[r2SCAN+rVV10] oP10-CrB4(100)/trigonal lanthanum oxide (0001) interface: shortest distance across = 1.86 Å, interface dipole = 0.95 eV
[r2SCAN+rVV10 with HSE06 band edges] F-43m BeTe(110) on F-43m BN(110): valence offset (film less substrate) = 3.06 eV, conduction offset (film less substrate) = -0.35 eV